Simulation summary

SrCaNb$_{2}$N$_{2}$O$_{4}$ [I4mm, tetragonal] was studied in r2SCAN meta-GGA, where its volume per atom equals 14 Å3/atom.